## interstitial O near the interface of amorphous ZrO2 on amorphous Al2O3, 5.3 Å into the amorphous ZrO2 from interface 1, bonded to 3 Zr at charge +2, bonded to 3 Zr at charge -2
hybrid DFT (HSE06) results
remark: one site in one model; a metastable level; its depth differs with its charge; this method missed its lab check
0/-1 trap level above the valence band edge of amorphous ZrO₂: 2.66 eV
E_c − E(0/-1), amorphous ZrO₂: 2.41 eV
0/-1 trap level above the valence band edge of amorphous Al₂O₃: 2.68 eV
E_c − E(0/-1), amorphous Al₂O₃: 2.76 eV